Calculations on the product complex of the gas-phase ligand exchange WHCl5 + AlH3 → WH2Cl4 + AlH2Cl (singlet) with ωB97X-D3(BJ) yield a distance between the Al and Cl atoms that become bonded in the reaction of 2.25 Å and a MBO(Al–Cl) for the bond formed during the reaction of 0.72.
With ωB97X-D3(BJ), we obtain for the product complex of the vapor-phase ligand redistribution VCl4 + AlI3 → VCl3I + AlClI2 (2S+1 = 2) a distance between the Al and Cl atoms that become bonded in the reaction of 2.19 Å and a MBO(Al–Cl) for the bond formed during the reaction of 0.81.